Calculated properties

In experiments on unstrained ZnO (P63mc), the electron mass is 0.27 m_e (mean value). When trigonal zinc oxide (ZnO) (space group P3m1) (biaxially strained by +3.6% in the (0001) plane, cell otherwise fixed) is calculated with DFT (r2SCAN), the electron effective mass is 0.17 m_e.
When CaCu2Se2 (space group P-3m1) is calculated with SCAN, the electron effective mass is 0.14 m_e.